Simulation summary

r2SCAN gives ScTh₃ (#221) a magnetic moment per atom of 0.00 μ_B/atom.
PBE+U predicts that Ba2Fe6O11 (R3) has a magnetic moment per atom of 0.00 μ_B/atom.
r2SCAN+rVV10 gives Au₃Pt (#166) a magnetic moment per atom of 0.00 μ_B/atom.
r2SCAN predicts that Ru₂Ni₂Hf₃Si₄ (#44) has a magnetic moment per atom of 0.00 μ_B/atom.